formula & space group & case & experiment & theory & remark & result \\
\hline
Cd2HgSeTe2 & Imm2 & Sb substituting for Te (next to 2 Cd and 2 Hg), 1 in 10 & - & DFT (PBE) & - & computed HOMO-LUMO gap 0.000 eV \\
zinc-blende BP & F-43m & neutral Li interstitial, 54-atom cell, P-rich & - & PW91 & doubtful: it includes the strain energy of another functional's geometry & formation energy E$_f$ 2.1 eV \\
Ba$_2$SrTi$_3$O$_9$ & P4mm & Ga$_{\mathrm{Ti}}$ (site 3 of 3), site fraction 1/6 & - & AM05 & - & computed width of the largest electronic gap close to E$_F$ 1.820 eV; computed HOMO-LUMO gap 0.000 eV \\
GaAlAsSb & Pm & neutral Al$_{\mathrm{Sb}}$ (site 2 of 2), 32-atom simulation cell & - & DFT (PBEsol) & - & mean outward displacement of first-shell atoms from the defect site -0.144 Å; largest displacement magnitude among host-lattice atoms 0.344 Å \\
MnSe & C2/m & Sb$_{\mathrm{Se}}$, +2% biaxial strain in the (11$\bar{2}$0) plane, 1/18 doping & - & AM05 & doubtful: it includes the strain energy of another functional's geometry & substitutional energy 1.9 eV \\
Mg$_3$Zn$_2$CdTe$_6$ & Cm & - & - & DFT (PBEsol) & - & calculated density 4.737 g cm⁻³; mean distance to the closest neighbouring atom 2.694 Å; unit-cell edge length a 7.729 Å; b 13.39 Å; c-axis lattice parameter 7.764 Å; β angle of the conventional unit cell 109.3 degrees \\
(0001)-oriented hcp Cu surface & P6$_3$/mmc & 8.2 Å thick layer & - & DFT (PBEsol) & - & electronic density of states near the Fermi level (within about 0.2 eV) 0.363 states/eV per atom \\
ordered Sn$_{0.1}$Si$_{0.4}$Ge$_{0.5}$ & Cm & B$_{\mathrm{Si}}$ (site 3 of 4), site fraction 1/12 & - & DFT-LDA & doubtful & substitutional energy 0.8 eV \\
NiZnGa$_4$ & C2/m & - & - & DFT (PBEsol) & - & E$_f$ -0.2 eV per atom \\
(001)-oriented AgCuF$_4$ surface & P2$_1$/c & 8.6 Å thick layer & - & DFT (PBE) & - & electron work function 6.9 eV \\
(010)-oriented Ga$_3$P$_2$As surface & Imm2 & 17.8 Å thick layer & - & revPBE & - & conduction band minimum below the vacuum level 3.9 eV \\
Sn$_2$TeS$_2$Se & Cm & - & - & PBE+D3(BJ) & - & atomic volume 25 Å3/atom \\
NaLaHfZrO$_6$ & Cm & - & - & DFT (PBEsol) & doubtful: the cell and its end members may not have kept one structure & enthalpy of mixing ΔH$_{mix}$ from the Imm2 end members NaLaZr$_2$O$_6$ and NaLaHf$_2$O$_6$ 0.076 meV atom⁻¹ \\
(001)-oriented lacunar spinel V$_4$GaS$_8$ surface & F$\bar{4}$3m & 9.6 Å thick layer & - & DFT-LDA & doubtful: it includes the strain energy of another functional's geometry & surface energy γ 0.6 J/m^2 \\
(11$\bar{2}$0)-oriented Ca$_2$NCl surface & R$\bar{3}$m & 10.9 Å thick layer & - & DFT (PBE) & - & ionization energy 3.0 eV \\
Hf$_2$ZrTaSe$_8$ & P2/m & La$_{\mathrm{Hf}}$ (site 2 of 2), site fraction 1/4 & - & rev-vdW-DF2 & doubtful: it includes the strain energy of another functional's geometry & substitutional energy 1.0 eV \\
W$_3$Ge$_2$Si$_4$ & C2/m & - & - & DFT-LDA & - & unit-cell edge length a 7.890 Å; b 4.556 Å; c-axis lattice parameter 7.892 Å; calculated density 10.94 g cm⁻³; mean distance to the closest neighbouring atom 2.589 Å; β angle of the conventional unit cell 120.0 degrees \\
1T-TiSe$_2$ & - & free-standing 2D crystal, layer count 1 & - & PBE+D3(BJ) & - & electron work function 5.3 eV \\
ordered SiSe$_{0.5}$S$_{1.5}$ & C2 & - & - & PET-OMat-S (machine-learned potential) & - & E$_f$ -0.6 eV per atom \\
rock-salt NiO & - & - & ordered moment 1.8 μB (for Ni, neutron diffraction) & PW91 & not the ground state; doubtful & maximum spin magnetic moment on a single atom 1.196 μ_B \\
ordered MoS$_{0.5}$Se$_{1.5}$ & Pmn2$_1$ & free-standing 2D crystal, layer count 2 & - & DFT-LDA & - & computed E$_g$ (direct) 1.204 eV \\
SiO$_2$ & - & slab model of the (0001) surface, with a thickness of about 9 Å & - & HSE06@PBE & - & ionization energy 9.7 eV \\
brucite H$_2$MgO$_2$ & P$\bar{3}$m1 & free-standing 2D crystal, layer count 1 & - & HSE06@PBE & - & computed band gap E$_g$ 5.0 eV \\
(010)-oriented Na$_2$ZnGeO$_4$ surface & C2/m & 7.6 Å thick layer & - & DFT (PBE) & - & mean distance to the closest neighbouring atom 1.994 Å; film thickness t from the outermost nuclear positions 6.824 Å; minimum atomic pair distance r$_{min}$ 1.738 Å \\